Computed values

Hg2ZnSTe2 (space group I-4m2), (100) surface, 8.7 Å film by DFT-PBEsol → conduction band minimum below the vacuum level 4.40 eV
W3Mo (space group I4/mmm), (100) surface, 11.1 Å film by HSE12s → computed energy gap 0.00 eV
MnCoPt<sub>2</sub>Ni<sub>2</sub> (space group P2/m, no. 10), (110) facet, d<sub>slab</sub> = 13.7 Å by DFT (r2SCAN) → electronic DOS in a window of about ±0.2 eV centered on the Fermi energy 0.610 states/eV per atom, spin polarization around the Fermi energy -40.69 %, largest atomic spin magnetic moment 4.064 μ_B
Hf2CoAl8 (space group P4/mmm), neutral Al vacancy (site 3 of 3), 33-atom cell, from the pure elements by hybrid DFT (HSE06) (remark: doubtful: it includes the strain energy of another functional's geometry) → formation energy E<sub>f</sub> 1.92 eV
niobium monoxide, thin (110)-oriented layer, about 10 Å thick, with antimony in place of the outermost niobium by DFT (LDA) → electronic DOS in a window of about ±0.2 eV centered on the Fermi energy 0.542 states/eV per atom
Ta<sub>3</sub>RhPt<sub>2</sub> (space group P4/mmm, no. 123) by LAK → electronic DOS in a window of about ±0.4 eV centered on the Fermi energy 0.588 states/eV per atom
lanthanum indate (space group P2<sub>1</sub>/m, no. 11), (010) facet, d<sub>slab</sub> = 4.1 Å by HISS+SOC → ionization potential (IP) 6.82 eV
TiSi4TaC6 (space group P3m1), Ge substituting for Si (site 1 of 4), 1 in 16 by DFT (LDA) → electronic DOS in a window of about ±0.4 eV centered on the Fermi energy 0.180 states/eV per atom
ordered Hf<sub>0.5</sub>Ti<sub>0.5</sub>Ni, thin (11-20)-oriented layer, ca. 8 Å thick, in the ordered crystal's own setting, outermost Ni sites occupied by Pt by optB88-vdW → work function 4.34 eV
Ni3InN (space group Pm-3m), Sc substituting for In, 1 in 8 by optB88-vdW → electronic DOS in a window of about ±0.4 eV centered on the Fermi energy 0.484 states/eV per atom
rutile TiO2 (space group P42/mnm), Cr substituting for Ti, 1 in 8 by DFT (r2SCAN) → computed energy separation between the highest filled and lowest empty states 0.510 eV
Pd<sub>2</sub>NiSb<sub>6</sub> (space group P-31m, no. 162) by SCAN+rVV10 → electronic DOS in a window of about ±0.2 eV centered on the Fermi energy 0.384 states/eV per atom
AuSn<sub>2</sub>Sb (space group R3m, no. 160) by DFT (r2SCAN) → electronic DOS in a window of about ±0.2 eV centered on the Fermi energy 0.477 states/eV per atom, ⟨v<sub>F</sub>⟩ 8.865 10⁵ m/s
TiS<sub>2</sub>I<sub>2</sub> (space group P-1, no. 2) by HSE06+D3 → volume 28.9 Å³ per atom
gallium vanadate (space group Cmcm, no. 63) by WC → computed largest gap near E<sub>F</sub> 3.094 eV, computed energy separation between the highest filled and lowest empty states 3.094 eV
orthorhombic CrF8Mn2Sr (space group Cmmm) by SevenNet-l3i5 (machine-learned potential) (remark: not the ground state) → lowest q = 0 optical phonon frequency ν<sub>opt</sub> (minus sign if imaginary) 56.33 cm-1